1. Sc2Fe2Ge2C in C2/m: r2SCAN + SOC magnetic anisotropy constant 0.46 MJ/m³, magnetic anisotropy energy 0.15 meV per magnetic atom
2. VPt9Ga2 in P4/mmm, No. 123: r2SCAN + SOC magnetic anisotropy constant 1.16 MJ/m³, magnetic anisotropy energy 1.3 meV per magnetic atom
3. ScCoNiZn in F-43m, No. 216: r2SCAN + SOC magnetic anisotropy constant -0.22 MJ/m³, magnetic anisotropy energy -0.073 meV per magnetic atom
4. TiTa2VC4 in P2/m: r2SCAN + SOC magnetic anisotropy constant 0.011 MJ/m³, magnetic anisotropy energy 0.0055 meV per magnetic atom